K4SeSO6 [P3m1], -3% biaxial strain in the (0001) plane, other dimensions held / LDA / energy relative to the unstrained cell 11.22 meV/atom / mean in-plane stress, positive in tension -3.856 GPa
rhombohedral Hg₂Cd₃Te₅ [No. 160] / PBEsol / volume 34.3 Å³/atom